DFT results

Task: estimate the r2SCAN result for Si: silicon with 1 C and 2 H added, structure 332b19.
Answer: energy from the start -0.32 eV